Within r2SCAN meta-GGA, InAl2 (P-3m1, #164) (-1% biaxial strain parallel to (0001)) is found to have an average volume per atom of 19.2 Å³ per atom.
Within EAM (force field), FePd4Ni4 (I4/mmm, #139) (remark: without LO-TO splitting) is found to have a highest-frequency Γ mode without LO–TO splitting of 231 cm^-1.
Within HSE06 hybrid DFT, Y3Cu4As4 (Immm, #71) (remark: doubtful: it includes the strain energy of another functional's geometry) is found to have a ΔEf of -0.87 eV/atom.
Within r2SCAN meta-GGA, LaAlAs2O6 (R-3, #148) is found to have an average volume per atom of 12.6 Å³ per atom.
Cu4CdAl (C2/m, #12) was studied in PET-OMAD-S (machine-learned potential), where its ΔEf equals -0.07 eV/atom.
Within DFT (PBEsol), HfZrAsP (P-6m2) is found to have an average volume per atom of 18.6 Å³ per atom.
Ba2Au2Zn (C2/m) (-1.6% biaxial strain in the (001) plane) was studied in PET-OMAD-S (machine-learned potential), where its average volume per atom equals 28.8 Å³ per atom.
Within DFT (PBEsol), RaSiCl6 (R-3, #148) is found to have a ΔEf of -1.65 eV/atom.